First-principles data

compound  symmetry  theory  result  lab value
thallium indium disulfide-III  -  r2SCAN+rVV10  density ρ 6.71 g cm⁻³; decomposition energy (negative if stable) -30 meV per atom; cohesion energy 3.50 eV per atom  -
CFeO₆TeTl  P1  r2SCAN+U+rVV10  volume 15 A^3/atom  -
BiF₇OTe  P1̄  HSE06 hybrid DFT  volume 19 A^3/atom  -
beta-antimony tetroxide  C2/c  r2SCAN+rVV10  density ρ 6.72 g cm⁻³; decomposition energy (negative if stable) -92 meV per atom; cohesion energy 4.40 eV per atom  SbO2 (phase not stated): density 6.64 g/cm³ (artificial, from specific gravity), cohesive energy 4.1853 eV per atom (0 K)